First-principles data

Task: estimate the HSE result for BaSrAsI (space group R3m) (-0.8% biaxial strain in the (11-20) plane).
Answer: theoretical smallest valence-to-conduction band gap at the same k-point 2.076 eV, E_strain 0.820 meV/atom and average in-plane stress (σxx + σyy)/2 (tensile > 0) -0.424 GPa